Calculated properties

Compound, Method, Enthalpy of reaction at 298 K [kJ mol⁻¹], "ΔG_rxn (100 °C, 1 bar) [kJ mol⁻¹]", "ΔG_rxn (200 °C, 1 bar) [kJ mol⁻¹]", "ΔG_rxn (300 °C, 1 bar) [kJ mol⁻¹]", "ΔG_rxn (400 °C, 1 bar) [kJ mol⁻¹]"
gas-phase protolysis SiH(N(CH3)2)3 + HBr → SiHBr(N(CH3)2)2 + HN(CH3)2, ωB97M-V//ωB97X-D3(BJ), -35.0, -49.1, -52.8, -56.4, -59.9